Compound & Case & Functional & Remark & Result \\
\hline
SrZrO$_3$ (perovskite, 8 f.u. cell, 1 Si in place of Zr) & fully relaxed, space group R$\bar{3}$, pseudocubic a ≤ b ≤ c, single-domain response at constant strain, 0 K & r2SCAN+rVV10 with PBEsol's Born charges and ε∞ & this method missed its lab check & mean static permittivity 44.9; static permittivity along a 44.9; static permittivity along b 44.9; static permittivity along c 44.9 \\
m-phase Hf$_{0.5}$Zr$_{0.5}$O$_2$ (P21/c) containing calcium at 3.12% and tungsten at 3.12% of all cations & relaxed lattice parameters and positions (zero stress), one Hf$_{15}$Zr$_{15}$CaWO$_{64}$ SQS, no configurational averaging & r2SCAN+rVV10 & - & mean static permittivity (at fixed strain) 19.1; lowest principal static permittivity (at fixed strain) 15.5; middle principal static permittivity (at fixed strain) 20.1; highest principal static permittivity (at fixed strain) 21.7 \\
monoclinic (P21/c) Hf0.5Zr0.5O2 with Ca on 3.12% of the cation sites, compensating vacancies on 1.56% of the O sites and uncompensated vacancies on 1.56% of the O sites & stress-free, one quasi-random Zr16Hf15CaO62 cell & DFT-r2SCAN & not checked against measurements & mean static permittivity (at fixed strain) 18.8; mean optical permittivity 4.83; lowest principal static permittivity (at fixed strain) 15.8; middle principal static permittivity (at fixed strain) 19.7; highest principal static permittivity (at fixed strain) 21.0 \\
polar orthorhombic (Pca21) HfO$_2$ with La on 3.12% of the cation sites and P on 3.12% of the cation sites & relaxed lattice parameters and positions (zero stress), one Hf$_{30}$LaPO$_{64}$ SQS, no configurational averaging & DFT-HSE06 & - & mean static permittivity (at fixed strain) 22.2; static permittivity along the long axis a (at fixed strain) 18.9; static permittivity along b (at fixed strain) 23.7; static permittivity along the polar axis c (at fixed strain) 24.1 \\
perovskite-type CaTiO$_3$ co-doped on the Ti sublattice with 1 In and 1 Nb per 8 formula units & lowest-energy configuration found, zero stress, space group P1, pseudocubic axes a ≤ b ≤ c, single-domain response at 0 K and constant strain & DFT-PBEsol & the same calculation in r2SCAN+rVV10 missed its lab check; the cell is polar, so this may be a frozen ferroelectric's response; r2SCAN+rVV10 overestimates undoped CaTiO3's permittivity & mean static permittivity 140; static permittivity along a 206; static permittivity along b 118; static permittivity along c 96.5 \\
monoclinic (P21/c) HfO$_2$ where La occupies 12.5% of the cation sites and F occupies 6.25% of the anion sites & relaxed lattice parameters and positions (zero stress), one Hf$_{28}$La$_4$O$_{60}$F$_4$ SQS, no configurational averaging & DFT (LDA) & - & mean static permittivity (at fixed strain) 18.4; lowest principal static permittivity (at fixed strain) 16.4; middle principal static permittivity (at fixed strain) 18.2; highest principal static permittivity (at fixed strain) 20.6 \\
monoclinic (P21/c) HfO2 with La on 6.25% of the cation sites and compensating vacancies on 1.56% of the O sites, with the dopants filling adjacent cation planes in turn, normal to the polar phase's b axis & stress-free, Hf30La2O63 cell & DFT (LDA) & - & mean static permittivity (at fixed strain) 18.2; lowest principal static permittivity (at fixed strain) 15.2; middle principal static permittivity (at fixed strain) 19.1; highest principal static permittivity (at fixed strain) 20.4 \\
Sr:HfO$_2$, tetragonal P42/nmc, 3.12% cation-site substitution with 1.56% compensating and 3.12% additional uncompensated O-site vacancies & relaxed lattice parameters and positions (zero stress), one Hf$_{31}$SrO$_{61}$ SQS, no configurational averaging & r2SCAN+rVV10 & this method missed its lab check; the tetragonal cell is distorted, and is tetragonal only on average & mean static permittivity (at fixed strain) 28.0; lowest principal static permittivity (at fixed strain) 21.2; middle principal static permittivity (at fixed strain) 28.6; highest principal static permittivity (at fixed strain) 34.1 \\